monoclinic Mg₂Sn₂Se₃Te (Cm, #8), -1% equibiaxial strain in (100)
functional: DFT-r2SCAN
remark: doubtful
static dielectric constant: 80.4